Computed values

At the r2SCAN+rVV10 level, ordered Mg₀.₅Cd₀.₅Te(3 0 1̄) surface in Cm, No. 8 (MgCdTe₂-terminated, with MgCdTe₂ beneath, from the bulk band edges) shows an ionization potential of 5.8 eV.